DFT results

With ωB97M-V//ωB97X-D3(BJ), we obtain for the gas-phase dissociation SeMe(NHtBu)⁺ → Se(NHtBu)⁺ + CH3 (remark: not checked against measurements; the ion is at best metastable) a dissociation energy (T = 0 K) of 2.72 eV.

Calculations on the gas-phase dissociation VCp(OH)⁻ → V(OH)⁻ + Cp with ωB97M-V//ωB97X-D3(BJ) (remark: not checked against measurements; the ion is at best metastable) yield a dissociation energy (T = 0 K) of 3.52 eV.

Calculations on the gas-phase dissociation AlMe2(hmds)⁺ → AlMe(hmds)⁺ (rearranged) + CH3 (hmds: bis(trimethylsilyl)amido) with ωB97M-V//ωB97X-D3(BJ) (remark: not checked against measurements) yield a dissociation energy (T = 0 K) of 0.99 eV.

With ωB97M-V//ωB97X-D3(BJ), we obtain for the gas-phase dissociation In(OH)(Me-amd)2⁻ (rearranged) → In(Me-amd)2 + OH⁻ (Me-amd: N,N'-dimethylacetamidinato) (remark: not checked against measurements) a dissociation energy (T = 0 K) of 2.33 eV.

Calculations on the gas-phase dissociation SbCl2(NEt2)⁻ → SbCl2 + NEt2⁻ with ωB97M-V//ωB97X-D3(BJ) (remark: not checked against measurements) yield a dissociation energy (T = 0 K) of 3.19 eV.

With ωB97M-V//ωB97X-D3(BJ), we obtain for the gas-phase dissociation MoCl5(hmds)⁺ (rearranged) → MoCl4(hmds) + Cl⁺ (hmds: bis(trimethylsilyl)amido) (remark: not checked against measurements; the ion is at best metastable) a dissociation energy (T = 0 K) of 6.02 eV.

Calculations on the gas-phase dissociation Hf(SiCl3)(NMe2)3⁺ (rearranged) → Hf(SiCl3)(NMe2)2 + NMe2⁺ (rearranged) with ωB97M-V//ωB97X-D3(BJ) (remark: not checked against measurements) yield a dissociation energy (T = 0 K) of 2.89 eV.

Calculations on the gas-phase dissociation LaCl2(NEt2)⁻ → LaCl(NEt2)⁻ (rearranged) + Cl with ωB97M-V//ωB97X-D3(BJ) (remark: not checked against measurements) yield a dissociation energy (T = 0 K) of 5.43 eV.

With ωB97M-V//ωB97X-D3(BJ), we obtain for the gas-phase dissociation YCp2Br⁺ → YCpBr + Cp⁺ (remark: not checked against measurements) a dissociation energy (T = 0 K) of 4.75 eV.

With ωB97M-V//ωB97X-D3(BJ), we obtain for the gas-phase dissociation Cu(nacnac)(C2H4)⁺ → Cu(nacnac) + C2H4⁺ (nacnac: N,N'-dimethyl-2,4-pentanediiminato) (remark: not checked against measurements) a dissociation energy (T = 0 K) of 5.09 eV.

Calculations on the gas-phase dissociation CoCp(vtms)⁺ → Co(vtms) + Cp⁺ (vtms: vinyltrimethylsilane) with ωB97M-V//ωB97X-D3(BJ) (remark: not checked against measurements; a ground state's spin is unsure; spin-contaminated) yield a dissociation energy (T = 0 K) of 5.92 eV.

Calculations on the gas-phase dissociation As(NH2)(NHtBu)2⁺ → As(NHtBu)2 + NH2⁺ with ωB97M-V//ωB97X-D3(BJ) (remark: not checked against measurements) yield a dissociation energy (T = 0 K) of 6.70 eV.